{"compound": "hexagonal gallium(III) nitride", "system": "nearest-neighbor V(Ga)–Cd(Ga) pair, total spin moment of 2 μB in the -2 charge state and 1 μB in the -3 charge state", "method": "DD-r2SCAN", "remark": "the pair isn't bound at some charges; such values missed their lab check", "Eem^vert (e⁻ capture, initial q = -2) [eV]": 0.61, "vertical absorption energy for exciting an electron from the defect at charge -3 to the conduction band [eV]": 1.87, "classical (Franck-Condon) emission energy for radiative hole capture at charge -3 [eV]": 1.83, "E_abs for hole photoemission to the valence band from q = -2 (vertical) [eV]": 3.08}
{"compound": "gas-phase reaction Ru(C2H5)Cp(CO)2 + SiF(OH)(OSiH3)2 → Ru(OSiF(OSiH3)2)Cp(CO)2 + C2H6", "system": "second reactant: a molecular model of a silanol beside a fluoride; surface modeled: silica", "method": "ωB97M-V//ωB97X-D3(BJ)", "remark": "not checked against measurements; one step's saddle wasn't found in DFT", "enthalpy of the singlet transition state for step 1 of 2 relative to the separated reactants at 298 K [kJ/mol]": 107.8}
{"compound": "HfZrO4", "space_group": "Pc", "system": "Ga on Hf's site next to La on Zr's site, polar orthorhombic phase, Hf and Zr in alternate (001) planes, charge -2, atom: O with 1 Hf at 2.03 Å and 2 Zr at 2.11 to 2.12 Å, 2.7 Å from the defect", "method": "HSE06 ΔSCF on r2SCAN geometries", "remark": "such values missed their lab check", "O 1s core-level shift relative to the same site in the perfect crystal [eV]": -0.89, "O 1s XPS chemical shift vs. the mean of all oxygen sites in the defect-free crystal [eV]": -0.65}
{"compound": "non-crystalline In-Ga oxide of metal composition In:Ga = 3:1", "system": "O atom (bonded to 2 In and 2 Ga at 1.89 to 2.27 Å), pristine structure from quench run 7", "method": "r2SCAN with semicore states", "remark": "such values missed their lab check; a learned potential made the glass", "¹⁷O quadrupolar coupling constant C_Q [MHz]": -2.33}
{"compound": "additional CH3 on Ru(0001) already covered with 5.9 CH3/nm²", "system": "cell cross-section 1.02 nm^2", "method": "r2SCAN+rVV10//rev-vdW-DF2", "remark": "the same calculation in rev-vdW-DF2 missed its lab check on clean surfaces", "E_ads (negative if bound) [eV]": -1.97, "shift in adsorption energy vs. the clean surface (positive if weaker) [eV]": 0.50}
{"compound": "gas-phase dissociation Ni(allyl)(hfac) → Ni(hfac) + allyl", "system": "hfac: hexafluoroacetylacetonato", "method": "ωB97M-V//ωB97X-D3(BJ)", "remark": "not checked against measurements", "BDE(0 K) [eV]": 2.43}
{"compound": "β-Si3N4(0001) with 6.0 NH2 and 6.0 NH per nm²", "system": "N atom (in C6H18N3Si; bonded to 2 C and Si; one of 3 alike) of the adsorbed product of the step N-H* + SiH(NMe2)3 → N-Si(NMe2)3* + H2, coverage 0.67 per nm²", "method": "r2SCAN on r2SCAN+rVV10 geometries", "remark": "the product may have lower forms", "Q_Bader of N (ground state) [e]": -1.54, "Bader charge on N in the core-hole state, including the charge of the hole [e]": -1.32, "increase in the adsorbate's Bader electron population with the core hole (an overestimate of the charge transfer)": 0.11, "highest minus lowest initial-state N 1s core-level shift (CLS) among like atoms [eV]": 0.25}
{"compound": "monoclinic zirconium oxide", "system": "nearest-neighbor Y(Zr)–Si(Zr) pair, charge -1, atom: O with 1 Si at 1.64 Å, 1 Zr at 2.25 Å and 1 Y at 2.35 Å, 1.6 Å from the defect", "method": "HSE06 ΔSCF on r2SCAN geometries", "remark": "such values missed their lab check", "O 1s core-level shift relative to the same site in the perfect crystal [eV]": 0.50, "O 1s XPS chemical shift vs. the mean of all oxygen sites in the defect-free crystal [eV]": 0.25}
{"compound": "hydroxylated m-HfO2(-111), 2.3 terminal OH nm⁻² and 2.3 bridging OH nm⁻²", "system": "ordered monolayer of the silanetriol C4H12O3Si (O-H* + R-Si(OH)3 → O-Si(OH)2R* + H2O, R = butyl), Γ = 4.58 molecules nm⁻², 2/cell", "method": "BEEF-vdW on rev-vdW-DF2 geometries", "remark": "this kind of calculation missed its lab check; such changes were mostly too negative; the silanes aren't cross-linked", "work function change upon coating (vacuum level shift, no band bending) [eV]": -0.96}
{"compound": "V_O with added S near the a-ZrO2/a-Al2O3 interface", "system": "distance from interface 1 into the amorphous Al2O3: 0.1 Å", "method": "r2SCAN meta-GGA", "remark": "one site in one model; not checked against measurements", "binding energy of S relative to a free S atom (positive if bound), charge state +1 before and after binding [eV]": 3.69, "binding energy of S relative to a free S atom (positive if bound), charge state 0 before and after binding [eV]": 5.30, "S binding energy with EF at the conduction band edge of a-ZrO2 (free-atom reference, positive = bound) [eV]": 5.30}
{"compound": "OH-terminated amorphous SiO2 (4.1 OH nm⁻²)", "system": "band of the twist of CH2 bonded to two C (mixed with the rock of CH3 bonded to C; bend of CH bonded to two C and Ru; one mode per cell) at the reacting site before the step O-H* + O-Ru(EtCp)* → (O)2Ru* + EtCpH (earlier: Ru(EtCp)(dmpd) binds at O-H and loses dmpd as Hdmpd; dmpd = 2,4-dimethylpentadienyl), supercell cross-section 1.5 nm²", "method": "DFT (PBEsol)", "remark": "such values missed their lab check in r2SCAN+rVV10; one small patch, and a learned potential made the glass", "harmonic frequency ω [cm^-1]": 1233}
{"compound": "Al3Ir", "space_group": "#194", "system": "free-standing 0.21 nm thick (11-20) film, 1 monolayer, 300 K, transport along [1-100]", "method": "PBEsol on rescaled r2SCAN geometries", "remark": "not checked against measurements; partly reconstructed from the ideal cut", "ballistic conductance normalised to width [G₀/nm]": 2.69, "ballistic Landauer conductance per cross-sectional area G/A [×10¹⁵ S/m²]": 0.978, "per-area ballistic conductance ratio (G/A)/(G/A)_bulk": 3.70, "fraction of bulk conductivity at the same constant scattering time": 3.17}
{"compound": "amorphous mixed oxide of indium, gallium and zinc in the atomic proportions 2:1:3", "system": "O atom (neighbours Zn at 1.90 Å (which has 2 O), Zn at 1.96 Å (4 O), Zn at 2.03 Å (5 O), Zn at 2.08 Å (4 O); 2.83 Å from the defect) at an O vacancy (charge 0; the missing O was bonded to 1 In and 2 Zn; nearest metals Zn at 1.2 Å, In at 1.8 Å, Zn at 2.5 Å, Zn at 3.3 Å and Zn at 3.3 Å)", "method": "LAK on r2SCAN geometries", "remark": "such values missed their lab check; a learned potential made the glass", "¹⁷O quadrupolar coupling constant C_Q [MHz]": 1.54, "quadrupole asymmetry parameter η": 0.35}
{"compound": "gas-phase ion-pair formation e⁻ + YH(OiPr)2 → Y(OiPr)2⁺ + H⁻ + e⁻", "method": "r2SCAN-D4//ωB97X-D3(BJ)", "remark": "not checked against measurements", "thermochemical threshold at 0 K [eV]": 7.40}
{"compound": "cubic indium(III) phosphide", "space_group": "#216", "system": "K(In), 1×10²⁰ cm⁻³ defects in the -2 charge state, K displaced from the lattice site on relaxation, without phonon–carrier scattering", "method": "PBEsol (partly with r2SCAN force constants) + T-matrix and Boltzmann transport", "remark": "the same calculation in r2SCAN missed its lab check on dopants that give free carriers", "average phonon-defect scattering rate at 0.5 THz due to the mass difference only [ns⁻¹]": 0.025, "average phonon-defect scattering rate at 1 THz due to the mass difference only [ns⁻¹]": 0.49, "average phonon-defect scattering rate at 1.5 THz due to the mass difference only [ns⁻¹]": 3.9, "average phonon-defect scattering rate at 2 THz due to the mass difference only [ns⁻¹]": 24, "average phonon-defect scattering rate at 3 THz due to the mass difference only [ns⁻¹]": 75}
{"compound": "amorphous solid Cu2Al3", "system": "structure obtained by quenching the liquid", "method": "DFT (PBEsol)", "remark": "a learned potential made the glass", "density of states at the Fermi level [states/(eV atom)]": 0.31, "energy above the P-3m1 crystalline phase [eV atom⁻¹]": 0.081}